Calculated properties

## Ag$_{2}$InSb (space group No. 47)
r2SCAN results
remark: doubtful: it relaxed to a cell whose proportions differ from the given one's by over 8%
electronic density of states near the Fermi level (within about 0.2 eV): 0.389 states/eV per atom
⟨v$_{F}$⟩: 8.949 10⁵ m/s

## Al$_{3}$SSe (space group No. 10)
LDA results
electronic density of states near the Fermi level (within about 0.2 eV): 0.181 states/eV per atom